Computed values

When an O atom (bonded to 1 Ga at 1.93 Å, 1 Zn at 2.07 Å and 2 In at 2.14 to 2.31 Å; 3.2 Å from the defect's centre; 3.2 Å into the amorphous InGaZnO4 from the interface) at an O vacancy with added Cl (charge +1; 6.4 Å into the amorphous InGaZnO4 from the interface) in a stack of simulation model 2 of a non-crystalline SiO2 layer over non-crystalline InGaZnO4 is calculated with PBEsol ΔSCF on HSE06 geometries (remark: atoms' shifts narrowly missed their lab check; one small model of the interface; includes a wider rearrangement of the stack), the ΔE_B(O 1s) referenced to the average line position inside the a-InGaZnO4 layer without the defect is 0.92 eV, the initial-state contribution to the O 1s core-level shift relative to the mean line position inside defect-free amorphous InGaZnO4 is 1.03 eV and the final-state contribution to the O 1s core-level shift relative to the mean line inside defect-free amorphous InGaZnO4 is -0.11 eV.

We ran LAK on r²SCAN geometries on an In atom (bonded to 6 O; 2.59 Å from the defect) at interstitial H (charge -1; as a hydroxyl; nearest metals In at 2.5 Å, In at 2.6 Å, Zn at 2.6 Å, Zn at 2.7 Å and Zn at 2.7 Å) in amorphous 3:1:2 indium-gallium-zinc oxide (remark: such values missed their lab check, which had only other elements; a learned potential made the glass; metals trap two of the electrons, and in HSE06 such forms are almost never as stable as charge +1; includes a lasting rearrangement of the glass) and found that its ¹¹⁵In NMR quadrupolar coupling parameter C_Q is -196 MHz.